1. amorphous InGaZnO4 (a-InGaZnO4), Zn atom (bonded to 4 O; 3.84 Å from the defect) at an O vacancy holding one H (charge -1; as H on metal; the missing O was bonded to 1 In and 2 Zn; nearest metals Zn at 1.9 Å, In at 2.2 Å, Zn at 2.4 Å, Ga at 3.0 Å and Zn at 3.5 Å): LAK on r2SCAN geometries (remark: such values missed their lab check; a learned potential made the glass; metals trap two of the electrons, and in HSE06 such forms are almost never as stable as charge +1) quadrupole coupling C_Q of ⁶⁷Zn 23.6 MHz